crystal; symmetry; case; method; remark; highest optical phonon frequency at Γ [cm-1]
HfZrN2O; I4mm; -; r²SCAN; without LO-TO splitting; 790
Pb4CdTeSe4; I4/m; -; PBEsol; without LO-TO splitting; 134
CaHOF; R3m; +0.8% biaxial strain in the (0001) plane; r2SCAN+D4; without LO-TO splitting; 3657
SrPd2SiP; I4mm; at the lattice parameters of SrPd2GeP; r²SCAN; without LO-TO splitting; 311
MgCd3SeTe3; R3m; -; HSE06; without LO-TO splitting; 257
LaCu2Sn3; P6/mmm; -; HSEsol; without LO-TO splitting; 196
C3BrN; P2_1/m; under 1 GPa; PBEsol+D3; without LO-TO splitting; 2270
BaAlGeF; P4/nmm; -; PBEsol; without LO-TO splitting; 319
BaYCuSe3; Cmcm; -; r²SCAN; without LO-TO splitting; 205
Cd2Al2O5; R3m; -; MACE-MPA-0 (machine-learned potential); without LO-TO splitting; 607
Zr3TiS8; R-3m; at 8 GPa; r2SCAN+D3(BJ); without LO-TO splitting; 374
TiAu4; I4/m; -; optB88-vdW; without LO-TO splitting; 199
Li2TlAsBr6; R-3; -; MACE-MPA-0 (machine-learned potential); without LO-TO splitting; 282
In2B3Sb5; R3m; -; PET-MAD-S 1.6 (machine-learned potential); without LO-TO splitting; 607
AgF3; P6322; on the lattice of CuF3; WC; without LO-TO splitting; 604
CaZrGa; P4/nmm; -; PET-MAD-S 1.6 (machine-learned potential); without LO-TO splitting; 192